DFT results

According to rev-vdW-DF2 on r²SCAN+rVV10 geometries, Ir adatom on free-standing 1H-MoSe2 monolayer with a Mo monovacancy (remark: the same calculation in r2SCAN+rVV10 missed its lab check) has a binding energy (at its deepest site, against the free atom, positive if bound) of 10.24 eV, an energy relative to the free atom (at the transition state for passing through) of -5.87 eV, an energy relative to an adatom on the pristine sheet (at its deepest site) of -7.09 eV and an energy relative to an adatom on the pristine sheet (at the transition state for passing through) of -2.71 eV.
At the r2SCAN level, F replacing O in the TiN(001) / a-HfO2 / TiN(001) stack with 5.2 O atoms per nm² in excess (1.9 Å from the outermost electrode layer at interface 1, site with 1 Hf + 1 Ti nearest neighbours, areal density 8.6×10¹³ cm⁻²) (remark: one site in one model; only its sign was checked against measurements) shows a shift of the electron barrier (positive if the effective work function rises) of -0.10 eV.